DFT results

Crystal & Case & Theory & Remark & ΔΔE_ads vs. clean surface (positive = weaker binding) [eV] \\
\hline
BH3 adsorbed on Rh(211) precovered with 1.7 hfac per nm² & 1.78 nm² cell, hfac: hexafluoroacetylacetonate & r2SCAN+rVV10//rev-vdW-DF2 & the same calculation in rev-vdW-DF2 missed its lab check on clean surfaces; the layer has a lower arrangement that the search missed; the search may have missed a lower arrangement of the layer; the slab's lower magnetic state isn't used; the clean surface's cell may differ in width & 0.08 \\